Calculated properties

| Formula | System | Functional | Remark | Average length of the stretching bonds [Å] |
|---|---|---|---|---|
| α-cristobalite SiO2(101) slab bearing 4.9 single silanols (≡Si-OH) per square nanometer of surface | band of the Si-O stretch of OH bonded to Si (the higher in wavenumber of 2 such; one mode per cell) at the reacting site after the step Zn-O-H* + Hf(NMe2)4 → Zn-O-Hf(NMe2)3* + HNMe2 (earlier: ZnMe2 binds at O-H and loses Me as CH4, then H2O replaces the grafted group's Me with OH, releasing CH4), A_cell = 1.6 nm² | rev-vdW-DF2 | the product may have lower forms | 1.620 |